Computed values

Compound, System, Method, Remark, Result
transition state of the gas-phase oxidative addition Ir(hfac)(CO)2 + SiH2Cl2 → Ir(SiH2Cl)(hfac)Cl(CO)2, singlet path; hfac: hexafluoroacetylacetonate, ωB97X-D3(BJ), -, Si-Cl distance (breaking bond) 2.22 Å; Si-Cl Mayer bond order (breaking bond) 0.83; Ir-Si distance (forming bond) 2.59 Å; Ir-Si Mayer bond order (forming bond) 0.50; Ir-Cl distance (forming bond) 2.51 Å; Ir-Cl Mayer bond order (forming bond) 0.36
amorphous Ga2O3, "Ga atom (bonded to 5 O at 1.89 to 2.16 Å), defect-free, quenched sample 5", LAK on r2SCAN geometries, such values missed their lab check; a learned potential made the glass, quadrupole coupling C_Q of ⁷¹Ga 8.3 MHz
clean hexagonal 4H-SiC(11-20), "surface Si atom (bonded to 3 C, and to Cl of the adsorbate; 0.2 Å below the adsorbate-free surface's top heavy atom; one of 2 alike) beside reacted SiCl4 (split into Cl3Si (on C and Si) and Cl (on Si)), coverage 0.93 per nm²", r2SCAN ΔSCF on r2SCAN+rVV10 geometries, "its lab check passed, but had no case like this; other products may be lower", "core-level Si 2p3/2 binding energy (from the vacuum level of the adsorbate-free surface, calibrated to one measured line) 105.84 eV; core-level Si 2p3/2 binding-energy shift (relative to the substrate's own line) 0.31 eV; initial-state part of the Si 2p3/2 shift (relative to the substrate's own line) 0.20 eV; final-state (screening) part of the Si 2p3/2 shift (relative to the substrate's own line) 0.11 eV"
m-phase HfO2(010) film between TiN(001) contacts with 3.7 added oxygen atoms per square nanometer, O atom (bonded to 3 Hf at 2.01 to 2.16 Å; 2.7 Å from the defect's centre; 4.1 Å into the monoclinic HfO2(010) from the electrode's outer plane) at H on O's site (2.0 Å into the monoclinic HfO2(010) from the electrode's outer plane) in a stack, r2SCAN ΔSCF, atoms' shifts narrowly missed their lab check; one small model of the interface, core-level O 1s binding-energy shift (relative to the same atom without the defect) 0.16 eV
amorphous In-Ga-Zn-O (In:Ga:Zn = 1:4:1), "O atom (bonded to 2 In, 1 Ga and 1 Zn; 3.59 Å from the defect) at interstitial H (charge -1; as a hydroxyl; nearest metals Zn at 2.4 Å, Ga at 2.5 Å, In at 2.6 Å, Zn at 2.7 Å and Zn at 2.7 Å)", HSE06 on r2SCAN geometries, "such values missed their lab check; a learned potential made the glass; it may ionize in a larger cell; metals trap two of the electrons, and in HSE06 such forms are almost never as stable as charge +1", quadrupole coupling C_Q of ¹⁷O 2.74 MHz
B1-phase AlN with Mg occupying 16.7% and Ge occupying 16.7% of cation sites, "stress-free, one quasi-random Al32Mg8Ge8N48 cell", r2SCAN+rVV10, -, effective coordination number of N 5.9; mean bond length of N 2.042 Å
outward diffusion of N at the stepped Mo(321) surface, "the most weakly bound atom of an adsorbed layer of 5.4 N atoms/nm² (3 per cell), with the others left on the surface, from its most stable site up to 2.15 Å deep to that on the surface", r2SCAN+rVV10 on rescaled rev-vdW-DF2 geometries, "not checked against measurements; a whole plane shifted sideways, so it may depend on the slab's size; the highest saddle may be that of a move along the surface; the saddle leads to a state with another adatom moved; not the effective barrier, as the route passes a lower minimum that would trap the atom", energy of the saddle point relative to the starting site (without zero-point energy) 0.70 eV
clean Ir(111) single-crystal surface, "ordered monolayer of the alcohol C4H10O (R-OH → RO* + ½ H2, R = butyl), 3.93 molecules per nm², 1 per cell", BEEF-vdW on rev-vdW-DF2 geometries, this kind of calculation missed its lab check; such changes were mostly too negative, change in work function on coating -0.92 eV